First-principles data

trigonal tantalum titanium carbide (Ta4Ti2C3) (P31m) by DFT-PBEsol → frequency of the lowest Γ-point optical mode (negative values denote imaginary frequencies) 130.8 1/cm
tetragonal Ti3CuAl2 intermetallic (P4/mmm) by HSE12 → frequency of the lowest Γ-point optical mode (negative values denote imaginary frequencies) 115.6 1/cm
HfAuAl (F-43m) by DFT-PBEsol → frequency of the lowest Γ-point optical mode (negative values denote imaginary frequencies) 163.2 1/cm, linear birefringence (e-ray index minus o-ray index) 0.000
hexagonal IrGa intermetallic (P63/mmc) by MACE-MPA-0 (machine-learned potential) → frequency of the lowest Γ-point optical mode (negative values denote imaginary frequencies) 94.28 1/cm
SiSn (P63mc) by PET-OMAD-S (machine-learned potential) → frequency of the lowest Γ-point optical mode (negative values denote imaginary frequencies) 26.29 1/cm
zircon-type HfSiO4, +2% biaxial strain parallel to (110) by SevenNet-l3i5 (machine-learned potential) → frequency of the lowest Γ-point optical mode (negative values denote imaginary frequencies) 127.8 1/cm
orthorhombic ZrGeO4 (Cmmm) by SevenNet-l3i5 (machine-learned potential) → frequency of the lowest Γ-point optical mode (negative values denote imaginary frequencies) 139.5 1/cm
Sr2SiO4 (I4/mmm) by DFT-HSE06 → frequency of the lowest Γ-point optical mode (negative values denote imaginary frequencies) 146.5 1/cm
tetragonal Ag4IrCu intermetallic (I422) by BEEF-vdW → frequency of the lowest Γ-point optical mode (negative values denote imaginary frequencies) 45.96 1/cm
CsTlO2 (R3m) by PET-OMAD-S (machine-learned potential) → frequency of the lowest Γ-point optical mode (negative values denote imaginary frequencies) 49.43 1/cm, average lattice thermal conductivity at room temperature 3.240 W/(m K), basal-plane (⊥ c) lattice thermal conductivity at room temperature 3.511 W/(m K), κL,c(300 K) 2.696 W/(m K), average κL at room temperature (isotopically pure) 3.241 W/(m K)
NiAs-type TiSe, +2% biaxial strain in (11-20), no Poisson relaxation by PET-MAD-S 1.6 (machine-learned potential) → frequency of the lowest Γ-point optical mode (negative values denote imaginary frequencies) 161.5 1/cm
monoclinic K2Ga2GeO6 (C2/m), at a pressure of 9 GPa by DFT-r2SCAN → frequency of the lowest Γ-point optical mode (negative values denote imaginary frequencies) 123.1 1/cm
hexagonal CdTe, +4.5% [11-20]/[1-100] shear strain by PET-OMat-S (machine-learned potential) → frequency of the lowest Γ-point optical mode (negative values denote imaginary frequencies) 27.28 1/cm
GaAl2N3 (I-4m2) by DFT-PBEsol → frequency of the lowest Γ-point optical mode (negative values denote imaginary frequencies) 211.3 1/cm, average lattice thermal conductivity at room temperature 121.2 W/(m K), basal-plane (⊥ c) lattice thermal conductivity at room temperature 143.5 W/(m K), average κL at room temperature (isotopically pure) 126.8 W/(m K)
K3H2F (Immm), at 1.5 GPa by DFT-PBEsol → frequency of the lowest Γ-point optical mode (negative values denote imaginary frequencies) 103.7 1/cm, mean electronic dielectric constant ε∞ 2.577, n_avg (long-wavelength limit, mean over directions) 1.605
β-SeO2 (Pmc21), -1.6% biaxial strain parallel to (001) by r²SCAN+D3(BJ) → frequency of the lowest Γ-point optical mode (negative values denote imaginary frequencies) 50.95 1/cm